First-principles data

r²SCAN gives a tin vacancy paired with hydrogen in an interstitial position (V_{Sn}–H_{i}) in rutile SnO2 (charge -3, C1 but nearly Cs symmetry, local vibrational mode: the 2nd highest of 3 found about its light atoms, a bend or wag of H across its bond to O) (remark: further local modes may be missing) a wave number within the harmonic approximation of 1098 1/cm and a ¹⁸O-labelled mode wavenumber in the harmonic approximation (label replacing one ¹⁶O at 0.98 Å from the H of the defect) of 1092 1/cm.